{"formula": "Cs4CeY3Se8", "sg": "#166", "xc": "r2SCAN+rVV10", "NN Y–Se separation [Å]": 2.89, "NN Ce–Se separation [Å]": 2.97, "NN Cs–Se separation [Å]": 3.53}
{"formula": "CaNp2Cl8", "sg": "#12", "xc": "r2SCAN+rVV10", "NN Ca–Cl separation [Å]": 2.71, "NN Np–Cl separation [Å]": 2.75}
{"formula": "Y5IrSe4", "sg": "I4/mmm", "xc": "r2SCAN meta-GGA", "NN Y–Ir separation [Å]": 2.66, "NN Y–Se separation [Å]": 2.89}
{"formula": "SrPdSn", "sg": "#189", "xc": "r2SCAN meta-GGA", "NN Pd–Sn separation [Å]": 2.87, "NN Sr–Pd separation [Å]": 3.16}